DFT results

We ran r2SCAN + T-matrix and Boltzmann transport on Ag on C's site in 3C-SiC (F-43m) (charge +3, no free-carrier scattering) (remark: this method missed its lab check on dopants that give free carriers; the defect's scattering is probably a little low) and found that its threshold defect concentration (lowering the lattice thermal conductivity at 300 K by 10%) is 3.5e+18 cm⁻³ and its threshold defect concentration (lowering the lattice thermal conductivity at 300 K by 50%) is 5.1e+19 cm⁻³.